First-principles data

Within DFT-r2SCAN, Ti2Rh2CoNi3 in #69 is found to have a mean Ni–neighbor distance (12 nearest neighbors) of 2.599 Å.